Calculated properties

[r2SCAN] amorphous In-Ga-Zn oxide (In:Ga:Zn = 5:1:3), O atom (bonded to 3 In and 1 Zn at 1.93 to 2.22 Å), defect-free, quenched sample 2 (remark: such values missed their lab check; a learned potential made the glass): ¹⁷O quadrupolar coupling constant C_Q = 1.19 MHz, asymmetry η_Q of the quadrupole coupling tensor = 0.81
[LAK on r2SCAN geometries] amorphous InGaZnO4, O atom (bonded to 3 In and 1 Zn; 2.61 Å from the defect) at an O vacancy holding two H (charge 0; as two H on metals; the missing O was bonded to 2 In, 1 Ga and 1 Zn; nearest metals Ga at 2.1 Å, In at 2.2 Å, Zn at 2.3 Å, In at 2.5 Å and Zn at 3.2 Å) (remark: such values missed their lab check; a learned potential made the glass; the sign means little, as η is near 1): ¹⁷O quadrupolar coupling constant C_Q = -1.28 MHz
[r2SCAN] amorphous 1:4:1 indium-gallium-zinc oxide, O atom (bonded to 1 In and 3 Ga; to 1 In and 2 Ga without the defect; 3.03 Å from the defect) at an O vacancy holding one H (charge -1; as H on metal; the missing O was bonded to 3 Ga; nearest metals Ga at 1.8 Å, Ga at 2.2 Å, Ga at 2.4 Å, Ga at 2.8 Å and Zn at 3.2 Å) (remark: such values missed their lab check; a learned potential made the glass; it may ionize in a larger cell; metals trap two of the electrons, and in HSE06 such forms are almost never as stable as charge +1): ¹⁷O quadrupolar coupling constant C_Q = 5.21 MHz, asymmetry η_Q of the quadrupole coupling tensor = 0.40
[r2SCAN] amorphous 1:3:2 indium-gallium-zinc oxide, O atom (neighbours Zn at 1.93 Å (which has 4 O), Ga at 2.03 Å (5 O), In at 2.16 Å (6 O); 3.89 Å from the defect) at an O vacancy holding one H (charge -1; as H on metal; the missing O was bonded to 1 In, 1 Ga and 1 Zn; nearest metals Zn at 1.8 Å, In at 2.3 Å, Ga at 2.8 Å, Zn at 3.2 Å and Ga at 3.5 Å) (remark: such values missed their lab check; a learned potential made the glass; metals trap two of the electrons, and in HSE06 such forms are almost never as stable as charge +1; includes a lasting rearrangement of the glass; the sign means little, as η is near 1): ¹⁷O quadrupolar coupling constant C_Q = 4.24 MHz, asymmetry η_Q of the quadrupole coupling tensor = 0.93
[HSE06 on r2SCAN geometries] amorphous 4:1:1 indium-gallium-zinc oxide, O atom (bonded to 3 In and 1 Ga; 2.57 Å from the defect) at an O vacancy holding two H (charge 0; as two H on metals; the missing O was bonded to 4 In; nearest metals In at 2.2 Å, In at 2.2 Å, In at 2.2 Å, In at 2.3 Å and In at 3.7 Å) (remark: such values missed their lab check; a learned potential made the glass; includes a lasting rearrangement of the glass): ¹⁷O quadrupolar coupling constant C_Q = -2.46 MHz
[r2SCAN] indium zinc oxide (amorphous, 1 In per 3 Zn), O atom (bonded to 2 In and 1 Zn at 2.00 to 2.12 Å), defect-free, quenched sample 3 (remark: such values missed their lab check; a learned potential made the glass): ¹⁷O quadrupolar coupling constant C_Q = 4.05 MHz, asymmetry η_Q of the quadrupole coupling tensor = 0.81
[LAK on r2SCAN geometries] amorphous 1:2:1 indium-gallium-zinc oxide, O atom (bonded to 1 In, 2 Ga and 1 Zn; 3.88 Å from the defect) at an O vacancy holding one H (charge -1; as H on metal; the missing O was bonded to 3 Ga; nearest metals Ga at 1.4 Å, Zn at 2.0 Å, Ga at 2.3 Å, Zn at 3.0 Å and Ga at 3.2 Å) (remark: such values missed their lab check; a learned potential made the glass; metals trap two of the electrons, and in HSE06 such forms are almost never as stable as charge +1): ¹⁷O quadrupolar coupling constant C_Q = 1.91 MHz
[r2SCAN] indium gallium oxide (amorphous, 2 In per 1 Ga), O atom (bonded to 3 In and 1 Ga; 3.69 Å from the defect) at an O vacancy holding two H (charge +2; as one H on metal and a hydroxyl; the missing O was bonded to 4 In; nearest metals In at 2.1 Å, In at 2.2 Å, In at 2.3 Å, In at 2.6 Å and In at 3.6 Å) (remark: such values missed their lab check; a learned potential made the glass): ¹⁷O quadrupolar coupling constant C_Q = -1.61 MHz, asymmetry η_Q of the quadrupole coupling tensor = 0.26
[HSE06 on r2SCAN geometries] amorphous 3:2:1 indium-gallium-zinc oxide, O atom (bonded to 3 In; 3.48 Å from the defect) at interstitial H (charge -1; as a hydroxyl; nearest metals Zn at 2.3 Å, In at 2.5 Å, Ga at 2.6 Å, In at 2.8 Å and In at 3.4 Å) (remark: such values missed their lab check; a learned potential made the glass; it may ionize in a larger cell; metals trap two of the electrons, and in HSE06 such forms are almost never as stable as charge +1): ¹⁷O quadrupolar coupling constant C_Q = 5.32 MHz
[LAK on r2SCAN geometries] amorphous 3:1:2 indium-gallium-zinc oxide, O atom (bonded to 2 In and 2 Zn; 3.37 Å from the defect) (the higher in coupling of 2 such) at an O vacancy holding one H (charge +1; as H on metal; the missing O was bonded to 3 In; nearest metals In at 2.1 Å, In at 2.2 Å, In at 2.6 Å, Zn at 3.3 Å and Zn at 3.5 Å) (remark: such values missed their lab check; a learned potential made the glass; the sign means little, as η is near 1): ¹⁷O quadrupolar coupling constant C_Q = 2.22 MHz
[HSE06 on r2SCAN geometries] amorphous Ga₂O₃ (a-Ga₂O₃), O atom (bonded to 3 Ga at 1.87 to 1.98 Å), defect-free, quenched sample 3 (remark: such values missed their lab check; a learned potential made the glass): ¹⁷O quadrupolar coupling constant C_Q = 5.03 MHz
[LAK on r2SCAN geometries] gallium zinc oxide (amorphous, 1 Ga per 5 Zn), O atom (bonded to 1 Ga and 3 Zn; 3.85 Å from the defect) at an O vacancy (charge 0; the missing O was bonded to 1 Ga and 2 Zn; nearest metals Ga at 1.6 Å, Zn at 1.7 Å, Zn at 2.4 Å, Zn at 2.8 Å and Zn at 2.8 Å) (remark: such values missed their lab check; a learned potential made the glass): ¹⁷O quadrupolar coupling constant C_Q = -2.87 MHz
[HSE06 on r2SCAN geometries] indium gallium oxide (amorphous, 1 In per 2 Ga), O atom (bonded to 3 Ga; 2.78 Å from the defect) at an O vacancy holding one H (charge +1; as H on metal; the missing O was bonded to 2 In and 2 Ga; nearest metals Ga at 1.8 Å, Ga at 2.2 Å, In at 2.3 Å, In at 2.7 Å and Ga at 3.5 Å) (remark: such values missed their lab check; a learned potential made the glass; includes a lasting rearrangement of the glass; the sign means little, as η is near 1): ¹⁷O quadrupolar coupling constant C_Q = 5.56 MHz
[r2SCAN] amorphous In-Ga-Zn oxide (In:Ga:Zn = 2:1:1), O atom (bonded to 2 In and 1 Ga at 1.83 to 2.15 Å), defect-free, quenched sample 6 (remark: such values missed their lab check; a learned potential made the glass): ¹⁷O quadrupolar coupling constant C_Q = 4.00 MHz, asymmetry η_Q of the quadrupole coupling tensor = 0.45
[LAK on r2SCAN geometries] amorphous 1:1:4 indium-gallium-zinc oxide, O atom (bonded to 1 In and 3 Zn; 2.95 Å from the defect) at an O vacancy (charge +2; the missing O was bonded to 2 In and 2 Zn; nearest metals Zn at 2.4 Å, In at 2.4 Å, In at 2.4 Å, Zn at 2.9 Å and Zn at 3.4 Å) (remark: such values missed their lab check; a learned potential made the glass): ¹⁷O quadrupolar coupling constant C_Q = 2.19 MHz
[LAK on r2SCAN geometries] amorphous 3:1:1 indium-gallium-zinc oxide, O atom (bonded to 1 In and 3 Zn; to 1 In and 2 Zn without the defect; 2.64 Å from the defect) at interstitial H (charge -1; as H on metal; nearest metals Zn at 1.7 Å, In at 1.9 Å, Zn at 2.5 Å, Ga at 3.0 Å and In at 3.1 Å) (remark: such values missed their lab check; a learned potential made the glass; usually not the lowest form at this charge): ¹⁷O quadrupolar coupling constant C_Q = 3.95 MHz